First-principles data

We ran PBEsol on CaLa2NbO6 (P21/c) and found that its ρ_calc is 6.085 g/cm3, its avg. NN distance r_NN is 2.130 angstrom, its a is 5.713 angstrom, its lattice parameter b is 5.948 angstrom, its lattice constant c is 9.903 angstrom and its conventional unit-cell parameter β is 124.7 deg.

When tetragonal Sr₂RuNbO₆ (P4/mcc, no. 124) is calculated with PBEsol, the ρ_calc is 6.230 g/cm3, the avg. NN distance r_NN is 2.104 angstrom, the a is 5.582 angstrom and the lattice constant c is 7.958 angstrom.

We ran LDA on orthorhombic HfWO₅ (Amm2, no. 38) and found that its ρ_calc is 7.623 g/cm3, its avg. NN distance r_NN is 1.900 angstrom, its a is 3.822 angstrom, its lattice parameter b is 3.820 angstrom, its lattice constant c is 13.20 angstrom and its average distance from the Hf site to its 5 nearest neighbors is 2.012 angstrom.

We ran PBE on tetragonal Pb₃CdS₂Te₂ (P4/mmm, no. 123) and found that its ρ_calc is 7.286 g/cm3, its avg. NN distance r_NN is 3.083 angstrom, its a is 4.363 angstrom, its lattice constant c is 12.61 angstrom and its average distance from the Cd site to its 4 nearest neighbors is 3.082 angstrom.